Simulation summary

* Ge(111) surface with H termination, reaction GaCl3(g) + H* → GaCl2* + HCl(g) (exchange with a surface group; the two bonds swap partners) at a surface Ge atom, 1.25 nm² cell: transition-state theory on HSE06-D3(BJ)//r2SCAN+rVV10 (remark: not checked against measurements) log₁₀ of the rate of crossing the barrier from the gas, per free site, in s⁻¹, at p = 1 Torr and T = 300 °C -1.2, log₁₀ of the rate of crossing the barrier from the gas, per free site, in s⁻¹, at p = 1 Torr and T = 400 °C -0.7, log₁₀ of the rate of crossing the barrier from the gas, per free site, in s⁻¹, at p = 1 Torr and T = 500 °C -0.2, log10 of the rate coefficient in s⁻¹ for crossing the barrier out of the adsorbed state at 300 °C 2.7, log10 of the rate coefficient in s⁻¹ for crossing the barrier out of the adsorbed state at 400 °C 4.2, log10 of the rate coefficient in s⁻¹ for crossing the barrier out of the adsorbed state at 500 °C 5.3
* bare GaAs(111)A-(2×2), reaction Ga(CH3)3(g) → Ga(CH3)2* + CH3* (dissociative adsorption; Ga(CH3)2 goes to the As atom and CH3 to the Ga atom) at two bonded surface atoms (bare Ga and bare As), 1.66 nm² cell: transition-state theory on HSE06-D3(BJ)//r2SCAN+rVV10 (remark: r2SCAN+rVV10 missed its lab check on barriers) log₁₀ of the rate of crossing the barrier from the gas, per free site, in s⁻¹, at p = 1 Torr and T = 400 °C 3.7, log₁₀ of the rate of crossing the barrier from the gas, per free site, in s⁻¹, at p = 1 Torr and T = 550 °C 2.8, log₁₀ of the rate of crossing the barrier from the gas, per free site, in s⁻¹, at p = 1 Torr and T = 700 °C 2.3, log10 of the rate coefficient in s⁻¹ for crossing the barrier out of the adsorbed state at 400 °C 10.5, log10 of the rate coefficient in s⁻¹ for crossing the barrier out of the adsorbed state at 550 °C 10.6, log10 of the rate coefficient in s⁻¹ for crossing the barrier out of the adsorbed state at 700 °C 10.7
* α-cristobalite SiO2(101) with 4.9 single silanols per nm², reaction O-SnMe(NMe2)2* + O3 → O-Sn(NMe2)2(OOOMe)* (oxidant's insertion; following O-H* + SnMe(NMe2)3 → O-SnMe(NMe2)2* + HNMe2; the grafted Sn is bonded to one O of the surface), 1.63 nm² cell: transition-state theory on rev-vdW-DF2//r2SCAN+rVV10 (remark: not checked against measurements; a spin crossing wasn't calculated; a structure isn't fully relaxed; its electronic state is in doubt; one determinant describes ozone poorly) log₁₀ of the rate of crossing the barrier from the gas, per free site, in s⁻¹, at p = 1 Torr and T = 100 °C 0.2, log₁₀ of the rate of crossing the barrier from the gas, per free site, in s⁻¹, at p = 1 Torr and T = 200 °C 0.5, log₁₀ of the rate of crossing the barrier from the gas, per free site, in s⁻¹, at p = 1 Torr and T = 300 °C 0.7, log₁₀ of the rate of crossing the barrier from the gas, per free site, in s⁻¹, at p = 1 Torr and T = 400 °C 0.9
* β-Si3N4(0001) terminated with 6.0 NH2 and 6.0 NH groups per nm², reaction N-Zr(C5H5)(NMe2)2* + N2H4 → N-Zr(C5H5)(NMe2)(NHNH2)* + HNMe2 (co-reactant's ligand exchange; following N-H* + ZrCp(NMe2)3 → N-Zr(C5H5)(NMe2)2* + HNMe2; the grafted Zr is bonded to one NH of the surface), 1.50 nm² cell: transition-state theory on HSE06-D3(BJ)//r2SCAN+rVV10 (remark: r2SCAN+rVV10 missed its lab check on barriers) base-10 logarithm of the forward reaction rate (s⁻¹ per vacant site) for the gaseous reactant at 1 Torr and 100 °C -3.6, base-10 logarithm of the forward reaction rate (s⁻¹ per vacant site) for the gaseous reactant at 1 Torr and 200 °C -2.5, base-10 logarithm of the forward reaction rate (s⁻¹ per vacant site) for the gaseous reactant at 1 Torr and 300 °C -1.8, base-10 logarithm of the forward reaction rate (s⁻¹ per vacant site) for the gaseous reactant at 1 Torr and 400 °C -1.2, common logarithm of the rate coefficient in s⁻¹ for reaction from the adsorbed state at T = 100 °C 0.9, common logarithm of the rate coefficient in s⁻¹ for reaction from the adsorbed state at T = 200 °C 3.2
* fluorinated (-111) surface of monoclinic HfO2 with 18.3 F atoms per nm², ligand transfer F* + SiFCl3 → Cl* + SiF2Cl2, which hands Cl to a top Hf atom (originally bonded to 5 F and 3 O), 1.31 nm² cell: transition-state theory on RPBE//r2SCAN+rVV10 (remark: r2SCAN+rVV10 missed its lab check on barriers; the barrier may be largely the molecule's release from another site; the starting site has a lower form; the surface is metastable, as it has a lower form) log10 of the rate per vacant site in s⁻¹ for barrier crossing from the gas phase, 1 Torr and 150 °C -21.9, log10 of the rate per vacant site in s⁻¹ for barrier crossing from the gas phase, 1 Torr and 250 °C -17.8, log10 of the rate per vacant site in s⁻¹ for barrier crossing from the gas phase, 1 Torr and 350 °C -14.9
* otherwise H-covered Si(001)-2×1 with rebonded SB steps, reaction SiH3CH3(g) → SiH3* + CH3* (dissociative adsorption) at the two atoms of the upper terrace's last dimer (bare Si and bare Si), 4.73 nm² cell: transition-state theory on RPBE//r2SCAN+rVV10 (remark: r2SCAN+rVV10 missed its lab check on barriers; a bare dimer is flat rather than buckled in some state) log₁₀ of the rate of crossing the barrier from the gas, per free site, in s⁻¹, at p = 1 Torr and T = 400 °C -9.0, log₁₀ of the rate of crossing the barrier from the gas, per free site, in s⁻¹, at p = 1 Torr and T = 600 °C -6.5, log₁₀ of the rate of crossing the barrier from the gas, per free site, in s⁻¹, at p = 1 Torr and T = 800 °C -4.9, log₁₀ of the rate of crossing the barrier from the gas, per free site, in s⁻¹, at p = 1 Torr and T = 1000 °C -3.7
* 2×1-reconstructed silicon (001) surface passivated with hydrogen, reaction GaCH3(g) + H* → GaH(CH3)* (insertion in a surface bond) at a surface Ge atom next to Ge, 2.36 nm² cell: transition-state theory on HSE06-D3(BJ)//r2SCAN+rVV10 (remark: not checked against measurements) base-10 logarithm of the forward reaction rate (s⁻¹ per vacant site) for the gaseous reactant at 1 Torr and 400 °C 1.5, base-10 logarithm of the forward reaction rate (s⁻¹ per vacant site) for the gaseous reactant at 1 Torr and 600 °C 1.8, base-10 logarithm of the forward reaction rate (s⁻¹ per vacant site) for the gaseous reactant at 1 Torr and 800 °C 2.1, base-10 logarithm of the forward reaction rate (s⁻¹ per vacant site) for the gaseous reactant at 1 Torr and 1000 °C 2.3, common logarithm of the rate coefficient in s⁻¹ for reaction from the adsorbed state at T = 400 °C 5.7, common logarithm of the rate coefficient in s⁻¹ for reaction from the adsorbed state at T = 600 °C 7.1
* 4H-SiC(0001) with 1 ML H (one per top Si), reaction Si-H* + AlMe3 → Si-AlMe2* + CH4 (ligand exchange on a hydrogen-ended surface), 0.98 nm² cell: transition-state theory on rev-vdW-DF2//r2SCAN+rVV10 (remark: not checked against measurements; on the hexagonally stacked one of this polytype's two terraces) base-10 logarithm of the forward reaction rate (s⁻¹ per vacant site) for the gaseous reactant at 1 Torr and 100 °C -16.4, base-10 logarithm of the forward reaction rate (s⁻¹ per vacant site) for the gaseous reactant at 1 Torr and 200 °C -13.0, base-10 logarithm of the forward reaction rate (s⁻¹ per vacant site) for the gaseous reactant at 1 Torr and 300 °C -10.8, base-10 logarithm of the forward reaction rate (s⁻¹ per vacant site) for the gaseous reactant at 1 Torr and 400 °C -9.2, common logarithm of the rate coefficient in s⁻¹ for reaction from the adsorbed state at T = 100 °C -8.7, common logarithm of the rate coefficient in s⁻¹ for reaction from the adsorbed state at T = 200 °C -4.4
* amorphous-phase Al2O3, θ(F) = 7.2 nm⁻², ligand transfer F* + SiBr4 → Br* + SiFBr3, which hands Br to a top Al atom (originally bonded to 2 O and 2 F), 1.11 nm² cell: transition-state theory on ωB97M-V//r2SCAN+rVV10 (remark: r2SCAN+rVV10 missed its lab check on barriers; one patch of a glass that a learned potential made; the surface is metastable, as it has a lower form) log10 of the rate per vacant site in s⁻¹ for barrier crossing from the gas phase, 1 Torr and 150 °C -1.3, log10 of the rate per vacant site in s⁻¹ for barrier crossing from the gas phase, 1 Torr and 250 °C -1.0, log10 of the rate per vacant site in s⁻¹ for barrier crossing from the gas phase, 1 Torr and 350 °C -0.8, log10 of the unimolecular rate constant in s⁻¹ at 150 °C, adsorbed state to transition state 3.0, log10 of the unimolecular rate constant in s⁻¹ at 250 °C, adsorbed state to transition state 4.7, log10 of the unimolecular rate constant in s⁻¹ at 350 °C, adsorbed state to transition state 5.8
* GaP (110) surface, no adsorbates, etch step HF(g) → F (on 1 Ga) + H (on 1 P) (HF splitting its H-F bond, starting over Ga and P), 1.25 nm² cell: transition-state theory on ωB97M-V//r2SCAN+rVV10 (remark: not checked against measurements) log10 of the rate per vacant site in s⁻¹ for barrier crossing from the gas phase, 1 Torr and 600 °C 4.8, log10 of the unimolecular rate constant in s⁻¹ at 25 °C, adsorbed state to transition state 9.1, log10 of the unimolecular rate constant in s⁻¹ at 250 °C, adsorbed state to transition state 10.5, log10 of the unimolecular rate constant in s⁻¹ at 600 °C, adsorbed state to transition state 11.3